Calculated properties

Q: What does r2SCAN+rVV10 give for the etch step (*Si)(*SiH)SiF2 + HF(g) → (*Si)SiF3 + *SiH2 (HF breaking the Si-Si chain bond; once the site has reacted with 1 HF) on H/Si(110) at a coverage of one H on every top-layer Si atom (periodic slab with a lateral area of 1.25 nm²)?
A: The length of the new Si-F bond in the product is 1.62 Å and the length of the new Si-H bond in the product is 1.50 Å.